Calculated properties

Task: estimate the WC result for Pb incorporated on the Si sublattice (site 1 of 3) in Zn3MgBa2Si4 (P-4m2, #115) (25% Pb).
Answer: density of states within about 0.4 eV of the Fermi level 0.219 states/eV per atom

Task: estimate the DFT-PBEsol result for SnPbK2GeSe4 (Cm, #8).
Answer: calculated band gap 0.75 eV

Task: estimate the MACE-MPA-0 (machine-learned potential) result for a neutral Co-site vacancy in Al4PtCo2Ru (R-3m, #166) (32-atom cell, from the pure elements).
Answer: formation energy 0.79 eV

Task: estimate the DFT-r2SCAN result for the (110) surface of Fe8Ni (I4/mmm) (11.9 Å film).
Answer: mean distance to the nearest neighbour 2.456 Å, distance between the film's outermost nuclei 10.05 Å and shortest distance between two atoms 2.449 Å

Q: What does optPBE-vdW give for BeCu2GeTe4 (I-4)?
A: The calculated gap between filled and empty levels is 0.000 eV.

Q: What does DFT-HSE06 give for the (101) surface of IrCoGe4 (P4/mmm) (10.0 Å film) (remark: doubtful: it includes the strain energy of another functional's geometry)?
A: The surface energy is 1.03 J/m2.

Q: What does DFT-r2SCAN give for W substituting for Zr in ZrZn3 (Pm-3m) (1 in 8)?
A: The density of states within about 0.4 eV of the Fermi level is 0.542 states/eV per atom.

Task: estimate the DFT-PBEsol result for Co2SmGe2 (I4/mmm, #139).
Answer: net magnetic moment 1.16 μB/atom